Within r²SCAN, diaspore-type gallium oxide hydroxide is found to have a rms displacement at 298 K (H, a) of 0.140 Å, a rms displacement at 298 K (H, b) of 0.140 Å and a rms displacement at 298 K (H, c) of 0.101 Å.
LaC6N9 (Cmcm) was studied in r²SCAN, where its rms displacement at 298 K (N, a) equals 0.136 Å, its rms displacement at 298 K (N, b) equals 0.171 Å and its rms displacement at 298 K (N, c) equals 0.174 Å.